Calculated properties

With r²SCAN, we obtain for BaAgTeF (P4/nmm, No. 129) a density of 6.49 g/cm3, an energy above the convex hull of competing phases of -46 meV/atom and an atomisation energy per atom of 4.21 eV/atom. With r²SCAN+rVV10, we obtain for BaGe2Te5 (Fd-3m, No. 227) a density of 5.12 g/cm3, an energy above the convex hull of competing phases of 79 meV/atom and an atomisation energy per atom of 3.37 eV/atom.